Calculated properties

the gas-phase dissociation PtO3 → PtO2 + O by PBE0-D3(BJ)//ωB97X-D3(BJ) (remark: not checked against measurements) -> energy required to break the bond at T = 0 K 2.66 eV
the gas-phase dissociation WF2Cl → WFCl + F by ωB97M-V//ωB97X-D3(BJ) (remark: not checked against measurements; a ground state's spin is unsure) -> energy required to break the bond at T = 0 K 5.36 eV